Within PET-OMAD-S (machine-learned potential), Ba$_{2}$GaTaO$_{6}$ (No. 123) is found to have a bulk modulus of 153 GPa.
Within DFT-r2SCAN, MnCrAl (No. 129) is found to have a bulk modulus of 210 GPa.